Computed values

filled skutterudite EuRu₄Sb₁₂; PET-OMat-S (machine-learned potential); volume per atom 24.4 Å3/atom
K₂Cd₂STeSe in Cm; HSE06 hybrid DFT; volume per atom 32.2 Å3/atom